| compound | symmetry | case | method | remark | result |
|---|---|---|---|---|---|
| Ba3H4 | P63/mcm, hexagonal | - | DFT (r2SCAN) | the magnetic order is undecided | maximum local magnetic moment 0.06 Bohr magnetons; saturation magnetisation μ_0M_s 0.11 T; spin polarization ratio at the Fermi energy (absolute value) 50 % |
| Al5Be19Fe5B | R3m, rhombohedral | - | DFT (r2SCAN) | - | calculated density 3.72 g cm⁻³; E_compound − E_competing phases 3 meV per atom; atomization energy per atom 4.18 eV per atom; total density of states (TDOS) at EF 0.27 per eV per atom |
| NaGaAl2As2Se2 | P-4m2 | - | hybrid DFT (HSE06) | - | computed minimum direct energy gap 2.14 eV |
| Ag2LaBa2 | Cmcm, orthorhombic | - | DFT (r2SCAN) | - | average volume per atom 36.9 Å^3/atom |
| WMg3P4 | P-6m2, hexagonal | - | r²SCAN+rVV10 | - | calculated density 4.60 g cm⁻³; E_compound − E_competing phases 239 meV per atom; atomization energy per atom 3.93 eV per atom; total density of states (TDOS) at EF 0.29 per eV per atom |
| Na2Ni2S3O12 | C2/c, monoclinic | - | r²SCAN+U | - | B0 71 GPa |
| Ni3BiO6 | C2, monoclinic | - | r²SCAN+U+rVV10 | - | maximum local magnetic moment 1.67 Bohr magnetons; saturation magnetisation μ_0M_s 0.10 T; E(lowest non-FM order) − E(FM) -25 meV per magnetic atom |
| MgMnFeS3 | P1 | - | r²SCAN+rVV10 | - | computed E_gap 0.00 eV |
| Ruddlesden-Popper Sr3Cr2O7 | I4/mmm | double counting: following, bands: pbesol, kelvin: 600 | PBEsol+DMFT at 600 K, paramagnetic | - | DMFT gap in the paramagnetic phase 0.0 eV; m*/m_DFT from DMFT 3.35; Sommerfeld parameter γ per f.u. in dynamical mean-field theory (DMFT) 105.3 mJ/(mol K²); DMFT local moment m_loc on long timescales 1.77 Bohr magnetons; DMFT instantaneous local magnetic moment 2.3 Bohr magnetons |
| In2Mg3Te6 | C2, monoclinic | - | r²SCAN+rVV10 | - | B0 30 GPa |
| Sc2MgO4 | Fd-3m, cubic | - | AFQMC on the volume (with the RPA's size correction and r²SCAN's curve) | - | bulk modulus from auxiliary-field quantum Monte Carlo 160 GPa; V0 (AFQMC) 11.93 Å^3/atom |
| TcLaNa13KSi4O20 | I-4, tetragonal | - | DFT (r2SCAN) | - | computed E_gap 1.01 eV |